{"formula": "a-In-Zn-O (cation ratio In:Zn = 5:1)", "case": "In atom (bonded to 5 O; 3.90 Å from the defect) at an O vacancy (charge +2; the missing O was bonded to 3 In; nearest metals In at 2.2 Å, In at 2.4 Å, In at 2.7 Å, Zn at 2.9 Å and In at 3.4 Å)", "xc": "HSE06 on r2SCAN geometries", "remark": "such values missed their lab check, which had only other elements; a learned potential made the glass", "¹¹⁵In nuclear quadrupole coupling constant (C_Q) [MHz]": 222}
{"formula": "a-In-Ga-O (cation ratio In:Ga = 2:1)", "case": "In atom (bonded to 6 O at 2.08 to 2.56 Å), defect-free, quenched sample 3", "xc": "HSE06 on r2SCAN geometries", "remark": "such values missed their lab check, which had only other elements; a learned potential made the glass", "¹¹⁵In nuclear quadrupole coupling constant (C_Q) [MHz]": -190}